First-principles data

MN15 predicts that tetragonal Ca3STe2 (space group I4/mmm) (at the lattice parameters of Sr3STe2) has a calculated Eg^dir of 4.191 eV.